Compound	Symmetry	Method	Result
tetragonal AlTiAu2	P4/mmm, no. 123	r2SCAN meta-GGA	electric field gradient V_zz at Au -2.48 ×10²¹ V/m²; (V_xx − V_yy)/V_zz at the Au site 0.00; Au quadrupolar coupling magnitude 32.8 MHz; highest ν_NQR(Au) 16.4 MHz
orthorhombic Pt4Ti3Si4	Immm, no. 71	r2SCAN meta-GGA	electric field gradient V_zz at Pt -9.46 ×10²¹ V/m²; (V_xx − V_yy)/V_zz at the Pt site 0.31
MnIrGe2	C2/m	r2SCAN meta-GGA	electric field gradient V_zz at Ir 9.48 ×10²¹ V/m²; (V_xx − V_yy)/V_zz at the Ir site 0.99; Ir quadrupolar coupling magnitude 187 MHz; highest ν_NQR(Ir) 108 MHz
monoclinic NpHgBa2S6	P21/c, no. 14	r²SCAN+rVV10	electric field gradient V_zz at Hg -38.0 ×10²¹ V/m²; (V_xx − V_yy)/V_zz at the Hg site 0.14
rhombohedral HgK2Rb2As2	R-3m, no. 166	r²SCAN+rVV10	electric field gradient V_zz at Hg -69.5 ×10²¹ V/m²; (V_xx − V_yy)/V_zz at the Hg site 0.00; Hg quadrupolar coupling magnitude 651 MHz; highest ν_NQR(Hg) 325 MHz
orthorhombic Ga4IrCoY2	Amm2, no. 38	r2SCAN meta-GGA	electric field gradient V_zz at Co 0.42 ×10²¹ V/m²; (V_xx − V_yy)/V_zz at the Co site 0.38; Co quadrupolar coupling magnitude 4.31 MHz; highest ν_NQR(Co) 0.909 MHz; electric field gradient V_zz at Ir -9.03 ×10²¹ V/m²; (V_xx − V_yy)/V_zz at the Ir site 0.90
MgIrO4	P21/c	r2SCAN meta-GGA	electric field gradient V_zz at Ir -32.2 ×10²¹ V/m²; (V_xx − V_yy)/V_zz at the Ir site 0.07
orthorhombic Pd6Ni2Co	Fmmm, no. 69	r2SCAN meta-GGA	electric field gradient V_zz at Co 4.49 ×10²¹ V/m²; (V_xx − V_yy)/V_zz at the Co site 0.12; Co quadrupolar coupling magnitude 45.6 MHz; highest ν_NQR(Co) 9.76 MHz; electric field gradient V_zz at Ni 6.68 ×10²¹ V/m²; (V_xx − V_yy)/V_zz at the Ni site 0.04
hexagonal IrMgB	P-6m2, no. 187	r2SCAN meta-GGA	electric field gradient V_zz at Ir -9.92 ×10²¹ V/m²; (V_xx − V_yy)/V_zz at the Ir site 0.00
trigonal IrRhCaP2	P3221, no. 154	r2SCAN meta-GGA	electric field gradient V_zz at Ir 14.6 ×10²¹ V/m²; (V_xx − V_yy)/V_zz at the Ir site 0.51; Ir quadrupolar coupling magnitude 288 MHz; highest ν_NQR(Ir) 150 MHz
tetragonal AuBi5Na2O11	P4/mbm, no. 127	r2SCAN meta-GGA	electric field gradient V_zz at Au 31.1 ×10²¹ V/m²; (V_xx − V_yy)/V_zz at the Au site 0.00
monoclinic HgCs2H2Br6	C2/m, no. 12	r²SCAN+rVV10	electric field gradient V_zz at Hg 36.0 ×10²¹ V/m²; (V_xx − V_yy)/V_zz at the Hg site 0.03
rhombohedral ThIn2HgI6	R3, no. 146	r²SCAN+rVV10	electric field gradient V_zz at Hg -1.25 ×10²¹ V/m²; (V_xx − V_yy)/V_zz at the Hg site 0.00; Hg quadrupolar coupling magnitude 11.7 MHz; highest ν_NQR(Hg) 5.83 MHz
NaAuThSe3	Cmcm	r²SCAN+rVV10	electric field gradient V_zz at Au -9.31 ×10²¹ V/m²; (V_xx − V_yy)/V_zz at the Au site 0.63
rhombohedral Au2Pt7La3	R-3m, no. 166	r2SCAN meta-GGA	electric field gradient V_zz at Au -26.8 ×10²¹ V/m²; (V_xx − V_yy)/V_zz at the Au site 0.00; Au quadrupolar coupling magnitude 354 MHz; highest ν_NQR(Au) 177 MHz
monoclinic NpCrK2Se4	P2/m, no. 10	r²SCAN+rVV10	electric field gradient V_zz at Cr 0.51 ×10²¹ V/m²; (V_xx − V_yy)/V_zz at the Cr site 0.61; Cr quadrupolar coupling magnitude 1.85 MHz; highest ν_NQR(Cr) 0.978 MHz
orthorhombic IrVSi	Pnma, no. 62	r2SCAN meta-GGA	electric field gradient V_zz at Ir -7.28 ×10²¹ V/m²; (V_xx − V_yy)/V_zz at the Ir site 0.76
LaHfIr2Zn	I-4m2	r2SCAN meta-GGA	electric field gradient V_zz at Hf 4.92 ×10²¹ V/m²
orthorhombic Ga3AuBa	Cmcm, no. 63	r2SCAN meta-GGA	electric field gradient V_zz at Au 15.1 ×10²¹ V/m²; (V_xx − V_yy)/V_zz at the Au site 0.16
orthorhombic HgRbCs2Cl5	Cmc21, no. 36	r²SCAN+rVV10	electric field gradient V_zz at Hg -10.0 ×10²¹ V/m²; (V_xx − V_yy)/V_zz at the Hg site 0.29
tetragonal Au2Cu2ZrMg2Sc	P-4m2, no. 115	r2SCAN meta-GGA	electric field gradient V_zz at Au -3.75 ×10²¹ V/m²; (V_xx − V_yy)/V_zz at the Au site 0.56; Au quadrupolar coupling magnitude 49.6 MHz; highest ν_NQR(Au) 26.1 MHz
tetragonal SnLaCa2	P4/mmm, no. 123	r2SCAN meta-GGA	electric field gradient V_zz at Ca 0.68 ×10²¹ V/m²; (V_xx − V_yy)/V_zz at the Ca site 0.36; Ca quadrupolar coupling magnitude 0.674 MHz; highest ν_NQR(Ca) 0.143 MHz; electric field gradient V_zz at La 8.17 ×10²¹ V/m²; (V_xx − V_yy)/V_zz at the La site 0.00
La6RhIrIn2	R-3	r2SCAN meta-GGA	electric field gradient V_zz at Ir 6.11 ×10²¹ V/m²; (V_xx − V_yy)/V_zz at the Ir site 0.00; Ir quadrupolar coupling magnitude 121 MHz; highest ν_NQR(Ir) 60.3 MHz
rhombohedral IrCoCa2	R3m, no. 160	r²SCAN+rVV10	electric field gradient V_zz at Ir 5.95 ×10²¹ V/m²; (V_xx − V_yy)/V_zz at the Ir site 0.00